Simulation summary

With transition-state theory on optB88-vdW//r2SCAN+rVV10, we obtain for MoCl5 adsorbed on a full inhibitor layer of benzenethiol (bound by PhSH + NH2* → C6H5S* + NH3; 3.4 per nm²) on non-crystalline Si3N4 with 4.3 surface NH2 and 4.3 surface NH per square nanometer (cell footprint 1.16 nm², gas pressure set to 10 Pa) (remark: not checked against measurements; one patch of a glass that a learned potential made; the slab has a lower form; with estimated vibrations) a base-10 logarithm of the equilibrium fractional coverage of the intact adsorbate at 400 °C, without reactions of -7.9.

Calculations on triethylaluminium adsorbed on a full inhibitor layer of (dimethylamino)trimethylsilane (bound by SiMe3(NMe2) + H* → SiC3H9* + C2H7N; 2.8 per nm²), less one molecule per cell, on amorphous SiO2 surface bearing 4.1 OH groups per nm² (cell footprint 1.45 nm², gas pressure set to 10 Pa) with transition-state theory on rev-vdW-DF2//r2SCAN+rVV10 (remark: not checked against measurements; one patch of a glass that a learned potential made; the slab has a lower form; with estimated vibrations) yield a base-10 logarithm of the equilibrium fractional coverage of the intact adsorbate at 250 °C, without reactions of -7.0.